- (2×1)-reconstructed Si(100) surface with each dimer atom capped by one Cl, Zn atom (in CH3Zn; bonded to C, and to Cl of the surface) of reacted ZnMe2 (split into CH3ClZn (with Cl from the slab, with no bond to the surface) and CH3 (on Si)), adsorption density 0.85 nm⁻²: r²SCAN on r²SCAN+rVV10 geometries (remark: other products may be lower) ground-state Bader charge of Zn 0.89 e, Bader charge of Zn with the core hole (hole charge included) 1.46 e, number of electrons gained by the adsorbate on core-hole formation from Bader analysis, which overestimates the charge transfer 0.28
- hydroxylated α-Al2O3(0001), with 15.3 bridging OH per nm², reaction O-SiH(NMe2)2* + H2O → O-SiH(NMe2)(OH)* + HNMe2 (co-reactant's ligand exchange; following O-H* + SiH(NMe2)3 → O-SiH(NMe2)2* + HNMe2; the grafted Si is bonded to one O of the surface), 1.37 nm² cell: transition-state theory on HSE06-D3(BJ)//r²SCAN+rVV10 (remark: r2SCAN+rVV10 missed its lab check on barriers; a higher saddle may lie on the way) log10 k for the surface reaction of the adsorbed reactant (k in s⁻¹, 300 °C) -5.3, log10 k for the surface reaction of the adsorbed reactant (k in s⁻¹, 400 °C) -2.7
- MoF5 adsorbed on the Si-terminated (110) face of Mo3Si after preadsorption of 3.0 N(CH3)2 species per nm², slab cell with a surface area of 1.35 nm²: optB88-vdW//rev-vdW-DF2 (remark: the same calculation in rev-vdW-DF2 missed its lab check on clean surfaces; the layer rearranges into a higher form than its reference, and a lower one may exist; an adsorbed state may be short-lived) change in adsorption energy relative to the clean surface (positive = weaker binding) 0.21 eV
- the reaction Ru(hfac)2(CO)2(g) + 7/2 O2(g) → Ru(s) + 5 CF2O(g) + CO2(g) + 6 CO(g) + 2 HF(g), hfac: hexafluoroacetylacetonate: RPBE//rev-vdW-DF2 (remark: this method missed its lab check, putting depositions too far uphill) electronic reaction energy ΔEr -9.96 eV, ΔG at 200 °C with each gas at 1 bar -18.09 eV, ΔG at 300 °C with each gas at 1 bar -19.65 eV, ΔG at 400 °C with each gas at 1 bar -21.20 eV
- O interstitial at the SiO2/Si0.75Ge0.25(001) interface (Si0.75Ge0.25 strained to Si), host a-SiO2, depth from interface 1: 2.4 Å, bonded neighbors: 2 Si at q = 0, 2 Si at q = -2: HSE06 hybrid DFT (remark: one site in one model; the defect moves or rebonds away from this site; its depth differs with its charge; this method missed its lab check) trap energy ET − EV for the 0/-1 transition, with respect to the Si0.75Ge0.25 valence band 0.15 eV, energy from the 0/-1 defect transition level up to the Si0.75Ge0.25 CBM 0.76 eV, ε(0/-1) − E_VBM, a-SiO2 4.25 eV, thermodynamic transition level (0/-1), energy below the conduction band minimum of amorphous SiO2 3.22 eV, trap energy ET − EV for the -1/-2 transition, with respect to the Si0.75Ge0.25 valence band 0.71 eV, energy from the -1/-2 defect transition level up to the Si0.75Ge0.25 CBM 0.20 eV
- Mo2C (#60), Ga impurity, chemical-potential range limited by precipitation of the pure elements or by vacancies forming spontaneously, without other compounds as competing phases: optB86b-vdW on r²SCAN geometries (remark: not checked against measurements) activation energy for interstitial diffusion at equilibrium under Mo-rich conditions, referenced to the most stable site 3.93 eV, activation energy for interstitial diffusion at equilibrium under C-rich conditions, referenced to the most stable site 4.21 eV
- Ge(GeH3)3-GeH3 as a germanium cluster model, Ge-Ge bond oxidized by H2O2(aq) with NH3(aq), microsolvated by 3 additional waters, 1 M etchant with its components preassociated, oxidation in a single step: ωB97M-V/SMD//B3LYP-D4 (remark: this method missed its lab check; probably too high, as this functional overestimates saddles with a long O-O bond) Gibbs energy of the transition state relative to the separated reactants (2 Ge-O bonds form, Ge-Ge breaks, O-O breaks and H transfer, 25 °C) 140.1 kJ/mol
- amorphous In-Zn oxide (In:Zn = 1:5), Zn atom (neighbours O at 1.88, 2.03 and 2.20 Å; H at 1.56 Å; nearest metal Zn at 2.59 Å; 1.56 Å from the defect) at an O vacancy holding one H (charge -1; as H on metal; the missing O was bonded to 1 In and 3 Zn; nearest metals Zn at 1.6 Å, Zn at 1.9 Å, In at 2.1 Å, Zn at 2.5 Å and Zn at 3.1 Å): LAK ΔSCF on r²SCAN geometries (remark: not checked against measurements; a learned potential made the glass; it may ionize in a larger cell; metals trap two of the electrons, and in HSE06 such forms are almost never as stable as charge +1; without the cell's charged background, about 0.2 eV higher per unit of positive charge) core-electron binding energy shift ΔCEBE of Zn 2p from the Zn mean in the defect-free film 0.19 eV